a single Ru adatom on one layer of pseudomorphic Cu on Pt(111) by transition-state theory on RPBE with r²SCAN+rVV10's prefactor (remark: not checked against measurements; the adatom is metastable, as it's lower once it enters or rearranges the surface; it's partly embedded in the top layer; functionals disagree on its spin; the added element's arrangement is assumed; only a scale, as the barrier is under 3 kT) → adatom hop rate per path along the easy diffusion direction at 25 °C 2.8e+11 s⁻¹, adatom hop rate per path along the easy diffusion direction at 100 °C 4.6e+11 s⁻¹, adatom hop rate per path along the easy diffusion direction at 250 °C 8.4e+11 s⁻¹, adatom hop rate per path along the easy diffusion direction at 400 °C 1.2e+12 s⁻¹
a single F adatom on bare InP(110) by transition-state theory on HSE06//r²SCAN+rVV10 with r²SCAN+rVV10's prefactor (remark: the same calculation in r2SCAN+rVV10 missed its lab check on barriers; the prefactor is assumed, and may be tenfold off) → adatom hop rate per path along the easy diffusion direction at 25 °C 780 s⁻¹, adatom hop rate per path along the easy diffusion direction at 100 °C 66000 s⁻¹, adatom hop rate per path along the easy diffusion direction at 250 °C 1e+07 s⁻¹, adatom hop rate per path along the easy diffusion direction at 400 °C 1.7e+08 s⁻¹
single Fe adatom on the clean (0001) surface of α-quartz SiO₂, reconstructed into siloxane bridges by transition-state theory on PBEsol (remark: the same calculation in r2SCAN+rVV10 missed its lab check on barriers; the prefactor is assumed, and may be tenfold off; only a scale, as the barrier is under 3 kT) → adatom hop rate per path along the easy diffusion direction at 250 °C 9.3e+11 s⁻¹, adatom hop rate per path along the easy diffusion direction at 400 °C 2.1e+12 s⁻¹
individual Mg atom on the (100) surface of W by transition-state theory on r²SCAN+rVV10 (remark: this method missed its lab check on barriers; the slab's magnetism may be an artefact) → adatom hop rate per path along the easy diffusion direction at 25 °C 5400 s⁻¹, adatom hop rate per path along the easy diffusion direction at 100 °C 340000 s⁻¹, adatom hop rate per path along the easy diffusion direction at 250 °C 3.9e+07 s⁻¹, adatom hop rate per path along the easy diffusion direction at 400 °C 5.4e+08 s⁻¹
individual Y atom on the (0001) surface of Hf by transition-state theory on r²SCAN+rVV10 with PBEsol's prefactor (remark: this method missed its lab check on barriers; the slab's magnetism may be an artefact; only a scale, as the barrier is under 3 kT) → adatom hop rate per path along the easy diffusion direction at 25 °C 5.8e+11 s⁻¹, adatom hop rate per path along the easy diffusion direction at 100 °C 7.3e+11 s⁻¹, adatom hop rate per path along the easy diffusion direction at 250 °C 9.4e+11 s⁻¹, adatom hop rate per path along the easy diffusion direction at 400 °C 1.1e+12 s⁻¹
isolated Ru adatom on Au(111) under 1.5% biaxial tensile strain by transition-state theory on RPBE with r²SCAN+rVV10's prefactor (remark: not checked against measurements) → adatom hop rate per path along the easy diffusion direction at 25 °C 8.4e+10 s⁻¹
lone Al adatom on 3% biaxially compressed Ti(0001) by transition-state theory on r²SCAN+rVV10 with PBEsol's prefactor (remark: not checked against measurements; probably depends on the cell's size; the clean slab's structure differs between functionals) → adatom hop rate per path along the easy diffusion direction at 25 °C 1.1e+10 s⁻¹, adatom hop rate per path along the easy diffusion direction at 100 °C 3.7e+10 s⁻¹, adatom hop rate per path along the easy diffusion direction at 250 °C 1.4e+11 s⁻¹
a single Ta adatom on Ir(111) under 3% of biaxial compression by transition-state theory on PBEsol with r²SCAN+rVV10's prefactor (remark: not checked against measurements) → adatom hop rate per path along the easy diffusion direction at 25 °C 12000 s⁻¹, adatom hop rate per path along the easy diffusion direction at 100 °C 580000 s⁻¹, adatom hop rate per path along the easy diffusion direction at 250 °C 4.7e+07 s⁻¹, adatom hop rate per path along the easy diffusion direction at 400 °C 5.3e+08 s⁻¹
individual Sn atom on the (0001) surface of Os by transition-state theory on RPBE with r²SCAN+rVV10's prefactor (remark: the same calculation in r2SCAN+rVV10 missed its lab check on barriers; only a scale, as the barrier is under 3 kT) → adatom hop rate per path along the easy diffusion direction at 250 °C 1.6e+11 s⁻¹, adatom hop rate per path along the easy diffusion direction at 400 °C 2.7e+11 s⁻¹
individual Ge atom on the (100) surface of Mo by transition-state theory on RPBE with PBEsol's prefactor (remark: the same calculation in r2SCAN+rVV10 missed its lab check on barriers) → adatom hop rate per path along the easy diffusion direction at 25 °C 2.5e-13 s⁻¹, adatom hop rate per path along the easy diffusion direction at 100 °C 3.1e-08 s⁻¹, adatom hop rate per path along the easy diffusion direction at 250 °C 0.020 s⁻¹, adatom hop rate per path along the easy diffusion direction at 400 °C 32 s⁻¹
lone Au adatom on 3% biaxially compressed Cu(110) by transition-state theory on RPBE with r²SCAN+rVV10's prefactor (remark: not checked against measurements) → adatom hop rate per path along the easy diffusion direction at 25 °C 2.3e+06 s⁻¹, adatom hop rate per path along the easy diffusion direction at 100 °C 3.4e+07 s⁻¹, adatom hop rate per path along the easy diffusion direction at 250 °C 7.4e+08 s⁻¹, adatom hop rate per path along the easy diffusion direction at 400 °C 4.1e+09 s⁻¹
individual O atom on the (0001) surface of Zn by transition-state theory on PBEsol with r²SCAN+rVV10's prefactor (remark: the same calculation in r2SCAN+rVV10 missed its lab check on barriers) → adatom hop rate per path along the easy diffusion direction at 25 °C 160 s⁻¹, adatom hop rate per path along the easy diffusion direction at 100 °C 24000 s⁻¹, adatom hop rate per path along the easy diffusion direction at 250 °C 7.3e+06 s⁻¹, adatom hop rate per path along the easy diffusion direction at 400 °C 1.7e+08 s⁻¹
lone Al adatom on biaxially stretched single-layer WSe₂ (3% tensile strain) by transition-state theory on r²SCAN+rVV10 (remark: this method missed its lab check on barriers; may depend on the cell and k-mesh) → adatom hop rate per path along the easy diffusion direction at 25 °C 1.3e+07 s⁻¹, adatom hop rate per path along the easy diffusion direction at 100 °C 1.7e+08 s⁻¹, adatom hop rate per path along the easy diffusion direction at 250 °C 3.3e+09 s⁻¹, adatom hop rate per path along the easy diffusion direction at 400 °C 1.7e+10 s⁻¹
Sb adatom on single-layer 1T-HfS₂ by transition-state theory on r²SCAN+rVV10 (remark: this method missed its lab check on barriers; may depend on the cell and k-mesh; the prefactor is assumed, and may be tenfold off) → adatom hop rate per path along the easy diffusion direction at 25 °C 1.4e+09 s⁻¹, adatom hop rate per path along the easy diffusion direction at 100 °C 9.7e+09 s⁻¹, adatom hop rate per path along the easy diffusion direction at 250 °C 9.3e+10 s⁻¹, adatom hop rate per path along the easy diffusion direction at 400 °C 3.4e+11 s⁻¹
a single Pt adatom on Ag(100) by transition-state theory on r²SCAN+rVV10 (remark: this method missed its lab check on barriers) → adatom hop rate per path along the easy diffusion direction at 25 °C 2.8e-07 s⁻¹, adatom hop rate per path along the easy diffusion direction at 100 °C 0.0018 s⁻¹, adatom hop rate per path along the easy diffusion direction at 250 °C 39 s⁻¹, adatom hop rate per path along the easy diffusion direction at 400 °C 9900 s⁻¹
single chlorine adatom on bare WC(0001) ending in W by transition-state theory on rev-vdW-DF2 with r²SCAN+rVV10's prefactor (remark: the same calculation in r2SCAN+rVV10 missed its lab check on barriers) → adatom hop rate per path along the easy diffusion direction at 25 °C 160 s⁻¹, adatom hop rate per path along the easy diffusion direction at 100 °C 22000 s⁻¹, adatom hop rate per path along the easy diffusion direction at 250 °C 6.2e+06 s⁻¹, adatom hop rate per path along the easy diffusion direction at 400 °C 1.4e+08 s⁻¹
Ni/graphene (single adatom) at 1.5% biaxial tension by transition-state theory on PBEsol with r²SCAN+rVV10's prefactor (remark: the same calculation in r2SCAN+rVV10 missed its lab check on barriers) → adatom hop rate per path along the easy diffusion direction at 25 °C 390000 s⁻¹, adatom hop rate per path along the easy diffusion direction at 100 °C 9.9e+06 s⁻¹, adatom hop rate per path along the easy diffusion direction at 250 °C 4e+08 s⁻¹, adatom hop rate per path along the easy diffusion direction at 400 °C 3.1e+09 s⁻¹
single cobalt adatom on Ru(0001) whose surface layer is a quarter Cu by transition-state theory on PBEsol with r²SCAN+rVV10's prefactor (remark: not checked against measurements; the added element's arrangement is assumed) → adatom hop rate per path along the easy diffusion direction at 25 °C 0.12 s⁻¹, adatom hop rate per path along the easy diffusion direction at 100 °C 58 s⁻¹, adatom hop rate per path along the easy diffusion direction at 250 °C 68000 s⁻¹, adatom hop rate per path along the easy diffusion direction at 400 °C 3.4e+06 s⁻¹
single cobalt adatom on Al(111) whose surface layer is a quarter Mn by transition-state theory on PBEsol (remark: not checked against measurements; the adatom is metastable, as it's lower once it enters or rearranges the surface; a lower route may have been missed; the adatom is partly embedded, or the surface buckles under it; functionals disagree on its spin; the added element's arrangement is assumed; the prefactor is assumed, and may be tenfold off) → adatom hop rate per path along the easy diffusion direction at 25 °C 1e-18 s⁻¹, adatom hop rate per path along the easy diffusion direction at 100 °C 2e-12 s⁻¹, adatom hop rate per path along the easy diffusion direction at 250 °C 3.1e-05 s⁻¹, adatom hop rate per path along the easy diffusion direction at 400 °C 0.33 s⁻¹
individual Pd atom on the (111) surface of Rh by transition-state theory on PBEsol (remark: the same calculation in r2SCAN+rVV10 missed its lab check on barriers) → adatom hop rate per path along the easy diffusion direction at 25 °C 1e+10 s⁻¹, adatom hop rate per path along the easy diffusion direction at 100 °C 2.8e+10 s⁻¹
individual P atom on the (0001) surface of Re by transition-state theory on PBEsol with r²SCAN+rVV10's prefactor (remark: the same calculation in r2SCAN+rVV10 missed its lab check on barriers) → adatom hop rate per path along the easy diffusion direction at 25 °C 8.7e+08 s⁻¹, adatom hop rate per path along the easy diffusion direction at 100 °C 4.8e+09 s⁻¹, adatom hop rate per path along the easy diffusion direction at 250 °C 3.4e+10 s⁻¹, adatom hop rate per path along the easy diffusion direction at 400 °C 1e+11 s⁻¹
individual S atom on the (110) surface of Ta by transition-state theory on r²SCAN+rVV10 (remark: this method missed its lab check on barriers) → adatom hop rate per path along the easy diffusion direction at 25 °C 2.8 s⁻¹, adatom hop rate per path along the easy diffusion direction at 100 °C 740 s⁻¹, adatom hop rate per path along the easy diffusion direction at 250 °C 440000 s⁻¹, adatom hop rate per path along the easy diffusion direction at 400 °C 1.5e+07 s⁻¹
a single Ta adatom on Pd(100) by transition-state theory on RPBE with PBEsol's prefactor (remark: the same calculation in r2SCAN+rVV10 missed its lab check on barriers; the adatom is metastable, as it's lower once it enters or rearranges the surface; the program warned about an electronic state; the slab's magnetism may be an artefact) → adatom hop rate per path along the easy diffusion direction at 25 °C 8.3e-20 s⁻¹, adatom hop rate per path along the easy diffusion direction at 100 °C 1.8e-13 s⁻¹, adatom hop rate per path along the easy diffusion direction at 250 °C 3.2e-06 s⁻¹, adatom hop rate per path along the easy diffusion direction at 400 °C 0.032 s⁻¹
a single Fe adatom on monolayer 1T-ZrS2 by transition-state theory on rev-vdW-DF2 with r²SCAN+rVV10's prefactor (remark: the same calculation in r2SCAN+rVV10 missed its lab check on barriers) → adatom hop rate per path along the easy diffusion direction at 25 °C 5.8e-10 s⁻¹, adatom hop rate per path along the easy diffusion direction at 100 °C 1.5e-05 s⁻¹, adatom hop rate per path along the easy diffusion direction at 250 °C 1.7 s⁻¹, adatom hop rate per path along the easy diffusion direction at 400 °C 1100 s⁻¹
a single V adatom on TiN(111), with a full layer of O in the places of the next N by transition-state theory on r²SCAN+rVV10 (remark: this method missed its lab check on barriers; functionals disagree on its spin; an idealized termination) → adatom hop rate per path along the easy diffusion direction at 25 °C 0.39 s⁻¹, adatom hop rate per path along the easy diffusion direction at 100 °C 170 s⁻¹, adatom hop rate per path along the easy diffusion direction at 250 °C 180000 s⁻¹, adatom hop rate per path along the easy diffusion direction at 400 °C 8.2e+06 s⁻¹
a single Na adatom on monolayer 1T-SnS2 by transition-state theory on PBEsol with r²SCAN+rVV10's prefactor (remark: the same calculation in r2SCAN+rVV10 missed its lab check on barriers) → adatom hop rate per path along the easy diffusion direction at 25 °C 3.8e+10 s⁻¹, adatom hop rate per path along the easy diffusion direction at 100 °C 8.9e+10 s⁻¹
isolated Hf adatom on an h-BN monolayer by transition-state theory on rev-vdW-DF2 with r²SCAN+rVV10's prefactor (remark: the same calculation in r2SCAN+rVV10 missed its lab check on barriers) → adatom hop rate per path along the easy diffusion direction at 25 °C 3.4e+10 s⁻¹, adatom hop rate per path along the easy diffusion direction at 100 °C 7.9e+10 s⁻¹
isolated Bi atom on 2×1-reconstructed Si(100) with each dimer atom capped by one H by transition-state theory on rev-vdW-DF2 (remark: the same calculation in r2SCAN+rVV10 missed its lab check on barriers; the prefactor is assumed, and may be tenfold off) → adatom hop rate per path along the easy diffusion direction at 25 °C 9.4e-17 s⁻¹, adatom hop rate per path along the easy diffusion direction at 100 °C 7.3e-11 s⁻¹, adatom hop rate per path along the easy diffusion direction at 250 °C 0.00041 s⁻¹, adatom hop rate per path along the easy diffusion direction at 400 °C 2.4 s⁻¹
lone Mn adatom on biaxially stretched single-layer MoS₂ (3% tensile strain) by transition-state theory on r²SCAN+rVV10 (remark: this method missed its lab check on barriers; may depend on the cell and k-mesh; assumes that the spin changes freely along the path; functionals disagree on its spin) → adatom hop rate per path along the easy diffusion direction at 25 °C 8.9e+07 s⁻¹, adatom hop rate per path along the easy diffusion direction at 100 °C 7.2e+08 s⁻¹, adatom hop rate per path along the easy diffusion direction at 250 °C 7.8e+09 s⁻¹, adatom hop rate per path along the easy diffusion direction at 400 °C 2.9e+10 s⁻¹
individual Ta atom on the (100) surface of Nb by transition-state theory on RPBE with r²SCAN+rVV10's prefactor (remark: the same calculation in r2SCAN+rVV10 missed its lab check on barriers) → adatom hop rate per path along the easy diffusion direction at 25 °C 0.00072 s⁻¹, adatom hop rate per path along the easy diffusion direction at 100 °C 1.0 s⁻¹, adatom hop rate per path along the easy diffusion direction at 250 °C 3800 s⁻¹, adatom hop rate per path along the easy diffusion direction at 400 °C 370000 s⁻¹
isolated Ta adatom on clean β-Si₃N₄(0001) by transition-state theory on HSE06//r²SCAN+rVV10 with r²SCAN+rVV10's prefactor (remark: the same calculation in r2SCAN+rVV10 missed its lab check on barriers; the surface is metastable, as it has a lower form) → adatom hop rate per path along the easy diffusion direction at 25 °C 5.9e-44 s⁻¹, adatom hop rate per path along the easy diffusion direction at 100 °C 9.9e-33 s⁻¹, adatom hop rate per path along the easy diffusion direction at 250 °C 6.2e-20 s⁻¹, adatom hop rate per path along the easy diffusion direction at 400 °C 7.7e-13 s⁻¹
lone O ad-atom on V(110) by transition-state theory on r²SCAN+rVV10 with PBEsol's prefactor (remark: this method missed its lab check on barriers; the slab's magnetism may be an artefact) → adatom hop rate per path along the easy diffusion direction at 25 °C 1700 s⁻¹, adatom hop rate per path along the easy diffusion direction at 100 °C 150000 s⁻¹, adatom hop rate per path along the easy diffusion direction at 250 °C 2.4e+07 s⁻¹, adatom hop rate per path along the easy diffusion direction at 400 °C 4.1e+08 s⁻¹